Computed values

Formula & Functional & Energy referenced to the starting point [eV] \\
\hline
Si: silicon with 1 C and 1 Si added, in charge state +2, structure a48461 & PBEsol & -0.64 \\